Gd2ZrO5 (Cmcm)
functional: r2SCAN
density: 6.23 g/cm³
energy above competing phases: 54 meV/atom
cohesive energy: 7.20 eV/atom

Sc4AsS3 (Cmmm)
functional: r2SCAN
density: 3.96 g/cm³
energy above competing phases: 12 meV/atom
cohesive energy: 5.47 eV/atom
states at Fermi level: 0.46 per eV per atom